Computed values

When Na2B3C3 (space group P63/mcm) is calculated with DFT (r2SCAN), the net spin moment is 0.00 μB per atom.

We ran DFT (r2SCAN) on Al2 Re1 (space group P6_222) and found that its net spin moment is 0.00 μB per atom.

When ordered BeSe0.5S0.5 (space group R3m) is calculated with hybrid DFT (HSE06), the net spin moment is 0.00 μB per atom.

We ran r²SCAN+rVV10 on Bi1 In2 P1 (space group I-42d) and found that its net spin moment is 0.00 μB per atom.